According to r2SCAN+U, CsV(SO4)2 (space group P-3) (at 600 K) has a frequency at which the normalised accumulated lattice thermal conductivity for 100 nm crystallites reaches 50% of 105 cm⁻¹ and a frequency at which the normalised accumulated lattice thermal conductivity for 100 nm crystallites reaches 90% of 1099 cm⁻¹.

At the r2SCAN meta-GGA level, TeO2 (space group Ima2, orthorhombic) shows an rms atomic displacement of tellurium per Cartesian direction at 298 K of 0.103 Å and an rms atomic displacement of oxygen per Cartesian direction at 298 K of 0.149 Å.

At the HSE06 + spin-orbit coupling level, ordered CdTe0.8S0.2 (space group R3m, rhombohedral) shows an intrinsic Seebeck coefficient along the a axis at 600 K of -208 uV/K, an intrinsic Seebeck coefficient along the a axis at 900 K of -179 uV/K, a S_c (undoped, 600 K) of -807 uV/K and a S_c (undoped, 900 K) of -548 uV/K.

At the r2SCAN meta-GGA level, RbLi2Ga2(BO3)3 (space group P2/c, monoclinic) (300 K) shows a phonon thermal conductivity in the a direction inside one 100 nm grain of 1.9 W/m-K, an intragranular κ_lat along the b axis (grain size 100 nm) of 2.2 W/m-K and a phonon thermal conductivity in the c direction inside one 100 nm grain of 1.5 W/m-K.

According to r2SCAN meta-GGA, CeCo4B4-type HoRh4B4 has a hyperbolic bandwidth of 0.00 eV.

According to r2SCAN meta-GGA, diffusion of interstitial Co in corundum Al2O3 (space group R-3c, rhombohedral) (q=+3) (remark: only the highest hops were relaxed with spin polarisation; At the saddle of hop 2, ⟨S²⟩ is above 1, so a quintet or higher spin is mixed in too; At the saddle of hop 2 the triplet is lower still, by 0.44 eV, so the defect may change its spin there; Yamaguchi's spin projection, with the triplet's ⟨S²⟩ of 2.19, would put the pure singlet at the saddle of hop 2 at roughly 4.6 eV) has an energy barrier for migration in at least the [0 0 1] direction of 3.89 eV.

At the r2SCAN meta-GGA level, VIr2Pt (space group P4/mmm, tetragonal) shows an EFG V_zz (Ir) of 5.11 ×10²¹ V/m² and an asymmetry parameter of the electric field gradient at Ir of 0.31.

According to r2SCAN meta-GGA, the 197Au Mössbauer spectrum of Ba3Au2In9 (space group Immm) has a Mössbauer quadrupole splitting of gold of -0.85 mm/s, an EFG V_zz (Au) of -7.42 ×10²¹ V/m² and an asymmetry parameter of the electric field gradient at Au of 0.68.